Computed values

[r2SCAN + Boltzmann transport with a constant mean free path] ScNi4As2 (P42/mnm), r2SCAN structure (remark: this method missed its lab check; the mean Hall coefficient's sign depends on the scattering that is assumed; so anisotropic that a polycrystal's value can lie far from the mean): ordinary low-field Hall coefficient RH for B ∥ a at 295 K (negative for electrons) = -2.81 ×10⁻¹⁰ m³/C, ordinary Hall coefficient R0 in the low-field limit (T = 295 K, H ∥ c, negative for electrons) = -1.93 ×10⁻¹⁰ m³/C, ordinary Hall coefficient R0 in the weak-field limit at 295 K, averaged over directions (negative for electron-like carriers) = -2.51 ×10⁻¹⁰ m³/C
[r2SCAN + SOC + Boltzmann transport with a constant relaxation time] Bi5Cu4S10 (C2/m), r2SCAN structure, axes b < c < a (remark: the same calculation in r2SCAN missed its lab check on Hall coefficients for a constant mean free path; a component's sign depends on the scattering that is assumed; so anisotropic that a polycrystal's value can lie far from the mean): ordinary Hall coefficient R0 in the weak-field limit at 295 K, averaged over directions (negative for electron-like carriers) = 4.88 ×10⁻¹⁰ m³/C
[r2SCAN + Boltzmann transport with a constant relaxation time] PtSn4 (Ccce), r2SCAN structure, axes c < a < b (remark: this method missed its lab check on Hall coefficients for a constant mean free path; a component's sign depends on the scattering that is assumed): ordinary low-field Hall coefficient RH for B ∥ a at 295 K (negative for electrons) = 2.86 ×10⁻¹⁰ m³/C, low-field Hall coefficient R0 for H ∥ b at T = 295 K = 10.4 ×10⁻¹⁰ m³/C, ordinary Hall coefficient R0 in the low-field limit (T = 295 K, H ∥ c, negative for electrons) = 9.71 ×10⁻¹⁰ m³/C, ordinary Hall coefficient R0 in the weak-field limit at 295 K, averaged over directions (negative for electron-like carriers) = 7.64 ×10⁻¹⁰ m³/C
[LAK + Boltzmann transport with a constant mean free path] NaAu2 (Fd-3m), r2SCAN structure (remark: the same calculation in r2SCAN missed its lab check): ordinary Hall coefficient for ωcτ ≪ 1 at 295 K (RH < 0 for electrons) = -1.56 ×10⁻¹⁰ m³/C
[LAK + Boltzmann transport with a constant relaxation time] LiLaGe2 (Pnma), r2SCAN structure, axes b < a < c (remark: the same calculation in r2SCAN missed its lab check on Hall coefficients for a constant mean free path; so anisotropic that a polycrystal's value can lie far from the mean): ordinary low-field Hall coefficient RH for B ∥ a at 295 K (negative for electrons) = -13.1 ×10⁻¹⁰ m³/C, low-field Hall coefficient R0 for H ∥ b at T = 295 K = -9.62 ×10⁻¹⁰ m³/C, ordinary Hall coefficient R0 in the low-field limit (T = 295 K, H ∥ c, negative for electrons) = 3.18 ×10⁻¹⁰ m³/C, ordinary Hall coefficient R0 in the weak-field limit at 295 K, averaged over directions (negative for electron-like carriers) = -6.50 ×10⁻¹⁰ m³/C
[PBEsol + Boltzmann transport with a constant mean free path] ZrNi2Al5 (I4/mmm), r2SCAN structure (remark: the same calculation in r2SCAN missed its lab check; so anisotropic that a polycrystal's value can lie far from the mean): ordinary low-field Hall coefficient RH for B ∥ a at 295 K (negative for electrons) = 3.45 ×10⁻¹⁰ m³/C, ordinary Hall coefficient R0 in the low-field limit (T = 295 K, H ∥ c, negative for electrons) = 1.03 ×10⁻¹⁰ m³/C, ordinary Hall coefficient R0 in the weak-field limit at 295 K, averaged over directions (negative for electron-like carriers) = 2.65 ×10⁻¹⁰ m³/C
[r2SCAN + Boltzmann transport with a constant relaxation time] BaAg2Sn2 (I4/mmm), r2SCAN structure (remark: this method missed its lab check on Hall coefficients for a constant mean free path): ordinary low-field Hall coefficient RH for B ∥ a at 295 K (negative for electrons) = 2.16 ×10⁻¹⁰ m³/C, ordinary Hall coefficient R0 in the low-field limit (T = 295 K, H ∥ c, negative for electrons) = -0.130 ×10⁻¹⁰ m³/C, ordinary Hall coefficient R0 in the weak-field limit at 295 K, averaged over directions (negative for electron-like carriers) = 1.40 ×10⁻¹⁰ m³/C
[LAK + Boltzmann transport with a constant relaxation time] Pd5Ga3 (Pbam), r2SCAN structure, axes c < a < b (remark: the same calculation in r2SCAN missed its lab check on Hall coefficients for a constant mean free path; a component's sign depends on the scattering that is assumed): ordinary low-field Hall coefficient RH for B ∥ a at 295 K (negative for electrons) = 0.525 ×10⁻¹⁰ m³/C, low-field Hall coefficient R0 for H ∥ b at T = 295 K = 0.213 ×10⁻¹⁰ m³/C, ordinary Hall coefficient R0 in the low-field limit (T = 295 K, H ∥ c, negative for electrons) = -1.32 ×10⁻¹⁰ m³/C, ordinary Hall coefficient R0 in the weak-field limit at 295 K, averaged over directions (negative for electron-like carriers) = -0.195 ×10⁻¹⁰ m³/C
[PBEsol + Boltzmann transport with a constant relaxation time] ε-titanium hydride, r2SCAN structure (remark: the same calculation in r2SCAN missed its lab check on Hall coefficients for a constant mean free path): ordinary low-field Hall coefficient RH for B ∥ a at 295 K (negative for electrons) = -1.87 ×10⁻¹⁰ m³/C, ordinary Hall coefficient R0 in the low-field limit (T = 295 K, H ∥ c, negative for electrons) = -5.60 ×10⁻¹⁰ m³/C, ordinary Hall coefficient R0 in the weak-field limit at 295 K, averaged over directions (negative for electron-like carriers) = -3.12 ×10⁻¹⁰ m³/C
[r2SCAN + SOC + Boltzmann transport with a constant relaxation time] TiReSi (P-62m), r2SCAN structure (remark: the same calculation in r2SCAN missed its lab check on Hall coefficients for a constant mean free path; so anisotropic that a polycrystal's value can lie far from the mean): ordinary low-field Hall coefficient RH for B ∥ a at 295 K (negative for electrons) = 9.17 ×10⁻¹⁰ m³/C, ordinary Hall coefficient R0 in the low-field limit (T = 295 K, H ∥ c, negative for electrons) = 15.5 ×10⁻¹⁰ m³/C, ordinary Hall coefficient R0 in the weak-field limit at 295 K, averaged over directions (negative for electron-like carriers) = 11.3 ×10⁻¹⁰ m³/C
[HSE06 + Boltzmann transport with a constant mean free path] AgTe3 (Im-3m), r2SCAN structure (remark: the same calculation in r2SCAN missed its lab check; without dispersion, so weakly bound layers or chains may lie too far apart; the lattice has imaginary phonons at 295 K in one or more functionals): ordinary Hall coefficient for ωcτ ≪ 1 at 295 K (RH < 0 for electrons) = -0.449 ×10⁻¹⁰ m³/C
[r2SCAN + Boltzmann transport with a constant mean free path] YPb3 (Pm-3m), r2SCAN structure (remark: this method missed its lab check): ordinary Hall coefficient for ωcτ ≪ 1 at 295 K (RH < 0 for electrons) = 1.77 ×10⁻¹⁰ m³/C
[r2SCAN + SOC + Boltzmann transport with a constant relaxation time] Y5S7 (C2/m), r2SCAN structure, axes b < c < a (remark: the same calculation in r2SCAN missed its lab check on Hall coefficients for a constant mean free path; a component's sign depends on the scattering that is assumed; so anisotropic that a polycrystal's value can lie far from the mean): ordinary Hall coefficient R0 in the weak-field limit at 295 K, averaged over directions (negative for electron-like carriers) = -11.5 ×10⁻¹⁰ m³/C
[r2SCAN + Boltzmann transport with a constant mean free path] rammelsbergite (nickel diarsenide), r2SCAN structure, axes c < a < b (remark: this method missed its lab check; the mean Hall coefficient's sign depends on the scattering that is assumed): ordinary low-field Hall coefficient RH for B ∥ a at 295 K (negative for electrons) = -0.678 ×10⁻¹⁰ m³/C, low-field Hall coefficient R0 for H ∥ b at T = 295 K = -0.541 ×10⁻¹⁰ m³/C, ordinary Hall coefficient R0 in the low-field limit (T = 295 K, H ∥ c, negative for electrons) = -4.66 ×10⁻¹⁰ m³/C, ordinary Hall coefficient R0 in the weak-field limit at 295 K, averaged over directions (negative for electron-like carriers) = -1.96 ×10⁻¹⁰ m³/C
[LAK + Boltzmann transport with a constant mean free path] YAl2Ge2 (P-3m1), r2SCAN structure (remark: the same calculation in r2SCAN missed its lab check; so anisotropic that a polycrystal's value can lie far from the mean): ordinary low-field Hall coefficient RH for B ∥ a at 295 K (negative for electrons) = -6.15 ×10⁻¹⁰ m³/C, ordinary Hall coefficient R0 in the low-field limit (T = 295 K, H ∥ c, negative for electrons) = -1.41 ×10⁻¹⁰ m³/C, ordinary Hall coefficient R0 in the weak-field limit at 295 K, averaged over directions (negative for electron-like carriers) = -4.57 ×10⁻¹⁰ m³/C
[PBEsol + Boltzmann transport with a constant relaxation time] YNiGa2 (Cmcm), r2SCAN structure, axes a < c < b (remark: the same calculation in r2SCAN missed its lab check on Hall coefficients for a constant mean free path; so anisotropic that a polycrystal's value can lie far from the mean): ordinary low-field Hall coefficient RH for B ∥ a at 295 K (negative for electrons) = 0.766 ×10⁻¹⁰ m³/C, low-field Hall coefficient R0 for H ∥ b at T = 295 K = 2.47 ×10⁻¹⁰ m³/C, ordinary Hall coefficient R0 in the low-field limit (T = 295 K, H ∥ c, negative for electrons) = 3.92 ×10⁻¹⁰ m³/C, ordinary Hall coefficient R0 in the weak-field limit at 295 K, averaged over directions (negative for electron-like carriers) = 2.38 ×10⁻¹⁰ m³/C